Simulation summary

Compound; Symmetry; Method; Transverse elastic wave velocity in the polycrystal [km/s]; Debye temperature derived from elastic moduli [K]
TaLaSr2O6; C2/m; DFT (PBEsol); 2.716; 368.3